DFT results

When an O atom (neighbours In at 2.10 Å (which has 5 O), In at 2.12 Å (4 O), Zn at 2.18 Å (4 O), In at 2.27 Å (5 O); 2.89 Å from the defect) at an O vacancy (charge 0; the missing O was bonded to 3 In and 1 Zn; nearest metals In at 1.2 Å, In at 2.2 Å, In at 2.4 Å, Zn at 2.6 Å and In at 3.6 Å) in amorphous In-Zn-O with In:Zn = 2:1 is calculated with HSE06 ΔSCF on r²SCAN geometries (remark: not checked against measurements; a learned potential made the glass; it may ionize in a larger cell), the core-level O 1s binding-energy shift (relative to its element's mean in the defect-free film) is 0.34 eV. We ran r²SCAN ΔSCF on an O atom (neighbours Ga at 1.87 Å (which has 4 O), In at 2.18 Å (5 O), In at 2.26 Å (3 O), In at 2.34 Å (6 O); 2.45 Å from the defect) at an O vacancy (charge 0; the missing O was bonded to 2 In and 1 Ga; nearest metals In at 1.4 Å, Ga at 1.8 Å, In at 2.9 Å, In at 3.3 Å and Zn at 3.5 Å) in amorphous In-Ga-Zn oxide (In:Ga:Zn = 3:1:1) (remark: not checked against measurements; a learned potential made the glass; includes a lasting rearrangement of the glass) and found that its core-level O 1s binding-energy shift (relative to its element's mean in the defect-free film) is 0.61 eV. We ran HSE06 ΔSCF on an O atom (bonded to 3 Hf at 2.04 to 2.10 Å; 2.5 Å from the defect's centre; 3.3 Å into the amorphous HfO2 from the SiO2/HfO2 interface nearest the channel's upper face) at an O vacancy (charge 0; 1.1 Å into the amorphous HfO2 from the SiO2/HfO2 interface nearest the channel's upper face) in a stack of HfO2 on Si(001) with an interfacial SiO2 layer (remark: atoms' shifts narrowly missed their lab check; one small model of the interface; includes this model's interface dipole) and found that its core-level O 1s binding-energy shift (relative to the mean line inside the amorphous SiO2 on the channel's upper face without the defect) is -1.57 eV. When the complex formed by a hydrogen interstitial defect and substitutional tantalum on the hafnium site in monoclinic HfO2 (charge 0, atom: O with 1 Ta at 1.97 Å and 2 Hf at 2.09 to 2.18 Å, 2.0 Å from the defect) is calculated with PBEsol ΔSCF on r²SCAN geometries (remark: such values missed their lab check), the core-level O 1s binding-energy shift (relative to the same site in the perfect crystal) is 0.33 eV and the core-level O 1s binding-energy shift (relative to the mean over O's sites in the perfect crystal) is 0.09 eV. We ran HSE06 ΔSCF on r²SCAN geometries on an O atom (of a hydroxyl; neighbours In at 2.10 Å (which has 6 O), In at 2.14 Å (5 O); H at 0.995 Å; 1.0 Å from the defect) at interstitial H (charge +1; as a hydroxyl; nearest metals Zn at 2.6 Å, In at 2.6 Å, Ga at 2.6 Å, In at 2.7 Å and Zn at 2.8 Å) in InGaZnO4 in the amorphous phase (remark: a learned potential made the glass; includes a lasting rearrangement of the glass; without the cell's charged background, about 0.2 eV higher per unit of positive charge) and found that its core-level O 1s binding-energy shift (relative to its element's mean in the defect-free film) is 0.42 eV. We ran r²SCAN ΔSCF on r²SCAN+rVV10 geometries on an O atom (bonded to C, and to Si of the surface; O-C 1.34 Å, O-surface Si 1.65 Å) of intact adsorbed dicobalt hexacarbonyl tert-butylacetylene on clean (0001) surface of β-Si3N4 (θ = 0.67 nm⁻²) (remark: not checked against measurements; the surface is metastable, as it has a lower form; partly dissociated, with a bond stretched by over 18%; at best metastable, as a reacted form is lower; a bond of the surface opens) and found that its core-level O 1s binding-energy shift (relative to O bonded to C in gaseous CCTBA) is -1.16 eV, its initial-state part of the O 1s shift (relative to O bonded to C in gaseous CCTBA) is -0.18 eV and its final-state (screening) part of the O 1s shift (relative to O bonded to C in gaseous CCTBA) is -0.98 eV. When an O atom (in C2H6InO3; bonded to C and O) of the adsorbed product of the step O-InMe2* + O3 → O-InMe(CH2-OOOH)* (earlier: InMe3 binds at O-H and loses Me as CH4) on hydroxylated bixbyite In2O3(111) substrate with 3.4 × 10¹⁴ bridging OH groups/cm² (θ = 0.56 nm⁻²) is calculated with HSE06 ΔSCF on r²SCAN+rVV10 geometries (remark: not checked against measurements; the product may have lower forms; less sure, as electrons probably drifted into a level that the hole pulls down), the core-level O 1s binding-energy shift (relative to O bonded to O in gaseous O3) is -3.64 eV. When an O atom (neighbours Ga at 1.85 Å (which has 5 O), Zn at 1.89 Å (4 O), Ga at 1.90 Å (5 O); 3.61 Å from the defect) at interstitial H (charge -1; as H on metal; nearest metals Zn at 1.7 Å, Ga at 1.7 Å, Zn at 2.7 Å, Zn at 3.0 Å and Zn at 3.1 Å) in amorphous Ga-Zn-O with Ga:Zn = 1:2 is calculated with HSE06 ΔSCF on r²SCAN geometries (remark: not checked against measurements; a learned potential made the glass; usually not the lowest form at this charge; without the cell's charged background, about 0.2 eV higher per unit of positive charge), the core-level O 1s binding-energy shift (relative to its element's mean in the defect-free film) is -0.25 eV. We ran PBEsol ΔSCF on HSE06 geometries on an O atom (bonded to 2 Si at 1.64 Å with an angle of 123°; 5.3 Å from the defect's centre; 3.8 Å into the amorphous SiO2 from the interface) at interstitial H (charge +1; at the interface) in a stack of nitrided SiO2 on 4H-SiC(11-20) (remark: atoms' shifts narrowly missed their lab check; one small model of the interface) and found that its core-level O 1s binding-energy shift (relative to the same atom without the defect) is 0.33 eV, its initial-state part of the O 1s shift (relative to the same atom without the defect) is 0.31 eV and its final-state (screening) part of the O 1s shift (relative to the same atom without the defect) is 0.02 eV. We ran LAK ΔSCF on r²SCAN geometries on an O atom (neighbours In at 2.14 Å (which has 6 O), In at 2.17 Å (5 O), In at 2.20 Å (6 O), In at 2.46 Å (6 O); 3.7 Å from the defect) at an O vacancy holding one H (charge -1; as H on metal; the missing O was bonded to 3 In; nearest metals In at 1.7 Å, In at 2.0 Å, In at 2.3 Å, In at 2.9 Å and Zn at 3.4 Å) in amorphous In-Zn-O with In:Zn = 5:1 (remark: not checked against measurements; a learned potential made the glass; the structure isn't a minimum in HSE06; it may ionize in a larger cell; metals trap two of the electrons, and in HSE06 such forms are almost never as stable as charge +1; without the cell's charged background, about 0.2 eV higher per unit of positive charge) and found that its core-level O 1s binding-energy shift (relative to its element's mean in the defect-free film) is -0.39 eV. When a hydroxyl's O at an O vacancy holding two H (charge +2) in amorphous 10:1:1 indium-gallium-zinc oxide is calculated with LAK ΔSCF on r²SCAN geometries (remark: a learned potential made the glass; without the cell's charged background, about 0.2 eV higher per unit of positive charge; some sites include a lasting rearrangement of the glass), the core-level O 1s binding-energy shift (relative to its element's mean in the defect-free film, mean over 7 sites) is 1.70 eV, the core-level O 1s binding-energy shift (relative to its element's mean in the defect-free film, lowest of 7 sites) is 1.26 eV and the core-level O 1s binding-energy shift (relative to its element's mean in the defect-free film, highest of 7 sites) is 1.97 eV. When the complex formed by substitutional titanium on the hafnium site and substitutional gallium on the hafnium site in ordered Hf0.5Zr0.5O2 (space group Pc) (polar orthorhombic phase, Hf and Zr in alternate (001) planes, charge -1, atom: O with 1 Ti at 1.80 Å, 1 Zr at 2.19 Å and 1 Ga at 2.35 Å, 1.8 Å from the defect) is calculated with r²SCAN ΔSCF (remark: such values missed their lab check), the core-level O 1s binding-energy shift (relative to the same site in the perfect crystal) is -0.30 eV, the core-level O 1s binding-energy shift (relative to the mean over O's sites in the perfect crystal) is -0.52 eV, the initial-state part of the O 1s shift (relative to the same site in the perfect crystal) is 0.12 eV and the final-state (screening) part of the O 1s shift (relative to the same site in the perfect crystal) is -0.42 eV. When an O atom (neighbours Ga at 1.82 Å (which has 4 O), In at 2.07 Å (5 O), In at 2.13 Å (5 O); 3.49 Å from the defect) at an O vacancy holding one H (charge +1; as H on metal; the missing O was bonded to 2 In and 2 Zn; nearest metals Zn at 1.7 Å, In at 2.0 Å, In at 2.6 Å, Zn at 2.8 Å and Zn at 3.0 Å) in amorphous In-Ga-Zn oxide (In:Ga:Zn = 5:1:6) is calculated with HSE06 ΔSCF on r²SCAN geometries (remark: not checked against measurements; a learned potential made the glass; without the cell's charged background, about 0.2 eV higher per unit of positive charge), the core-level O 1s binding-energy shift (relative to its element's mean in the defect-free film) is 0.34 eV. We ran r²SCAN ΔSCF on HSE06 geometries on an O atom (bonded to 2 Si at 1.62 to 1.64 Å with an angle of 127°; 2.3 Å from the defect's centre; 2.3 Å into the amorphous SiO2 from the interface) at an O vacancy (charge 0; 0.6 Å into the amorphous SiO2 from the interface) in a stack of SiO2 on strained Si0.75Ge0.25(110) lattice-matched in plane to Si (remark: atoms' shifts narrowly missed their lab check; one small model of the interface) and found that its core-level O 1s binding-energy shift (relative to the mean line inside the amorphous SiO2 without the defect) is -0.53 eV. We ran LAK ΔSCF on r²SCAN geometries on an O atom (neighbours Ga at 1.82 Å (which has 4 O), Ga at 1.93 Å (5 O), In at 2.09 Å (6 O); 2.7 Å from the defect) at an O vacancy holding one H (charge -1; as H on metal; the missing O was bonded to 1 In and 2 Ga; nearest metals Ga at 1.7 Å, Ga at 1.9 Å, In at 1.9 Å, In at 3.2 Å and In at 3.3 Å) in amorphous In-Ga-O with In:Ga = 2:1 (remark: not checked against measurements; a learned potential made the glass; it may ionize in a larger cell; metals trap two of the electrons, and in HSE06 such forms are almost never as stable as charge +1; without the cell's charged background, about 0.2 eV higher per unit of positive charge) and found that its core-level O 1s binding-energy shift (relative to its element's mean in the defect-free film) is -0.01 eV. We ran r²SCAN ΔSCF on P on Si's site next to Si on Hf's site in HfSiO4 (space group I41/amd) (charge -1, atom: O with 1 P at 1.50 Å and 1 Hf at 2.19 Å, 1.5 Å from the defect) (remark: such values missed their lab check) and found that its core-level O 1s binding-energy shift (relative to the perfect crystal) is -0.22 eV, its initial-state part of the O 1s shift (relative to the perfect crystal) is -0.40 eV and its final-state (screening) part of the O 1s shift (relative to the perfect crystal) is 0.18 eV.